First-principles data

HSE06 hybrid DFT run on KRb3Ge2I8 (Amm2, no. 38) finished: theoretical band gap = 1.45 eV